Computed values

With r2SCAN-L, we obtain for HfTaCoNi [Amm2] a mean density of states in a window of roughly ±0.2 eV centred on EF of 0.491 states/eV per atom and an average Fermi velocity of 3.248 10⁵ m/s.

Calculations on Mn2CoGe [F-43m] (-3% biaxial strain in the (001) plane) with PBEsol (remark: doubtful: the cell isn't fully relaxed) yield a mean density of states in a window of roughly ±0.2 eV centred on EF of 0.884 states/eV per atom, an average Fermi velocity of 1.306 10⁵ m/s, a spin polarisation near the Fermi level of 49.34 %, a maximum atom-resolved spin moment of 2.562 Bohr magnetons, a strain energy per atom of 19.35 meV atom⁻¹ and a mean biaxial stress (tension positive) of 0.601 GPa.